First-principles data

GaIn2AsSb2 (space group I-4m2, #119), (100) face, t_film = 4.4 Å; r2SCAN+D3(BJ); VBM depth below vacuum 4.95 eV